| crystal | symmetry | case | theory | remark | substitution energy E_sub [eV] |
|---|---|---|---|---|---|
| rhombohedral tantalum vanadium carbide (TaVC2) | R-3m | point defect Pb(Ta), sublattice concentration 1/7 | DFT (r2SCAN) | - | 8.51 |
| orthorhombic cobalt nickel silicide (CoNi2Si6) | Immm | point defect As(Si) (next to 2 Co and 2 Ni), sublattice concentration 1/24 | PET-OMAD-S (machine-learned potential) | - | 1.11 |
| rhombohedral HfSSe | R3m | point defect Br(Se) (site 2 of 2), sublattice concentration 1/8 | MACE-MPA-0 (machine-learned potential) | - | -0.50 |
| tetragonal Ge2SiN4 | I-42d | point defect Ga(Ge), sublattice concentration 1/8 | DFT (PBEsol) | - | 0.68 |
| chalcopyrite MgSiAs2 | I-42d | point defect S(As), sublattice concentration 1/16 | DFT (r2SCAN) | - | 0.30 |
| PbFCl-type LaOCl | - | point defect F(O), sublattice concentration 1/8 | SevenNet-l3i5+D3(BJ) (machine-learned potential) | - | 0.75 |
| tetragonal iridium oxide (IrO2) | P4_2/mnm | point defect N(O), sublattice concentration 1/16 | DFT-LDA | doubtful: it includes the strain energy of another functional's geometry | 1.48 |
| rhombohedral La-Pd-Cu compound LaPdCu4 | R3m | point defect In(Pd), sublattice concentration 1/4 | DFT (PBEsol) | - | 1.20 |
| LiSiNO | Pca21 | Ag substituting for Li, 1 in 8 | DFT (r2SCAN) | doubtful: it includes the strain energy of another functional's geometry | 4.06 |
| zinc-blende AlP | F-43m | As substituting for P, 1 in 27 | DFT (PBEsol) | doubtful: it includes the strain energy of another functional's geometry | 0.33 |
| SiSSe | - | point defect I(Se) in a sheet, sublattice concentration 1/12 | PET-OMat-S (machine-learned potential) | - | 0.42 |
| beta-NiMn | - | point defect Ag(Ni), sublattice concentration 1/16 | DFT (r2SCAN) | doubtful: it includes the strain energy of another functional's geometry | 1.47 |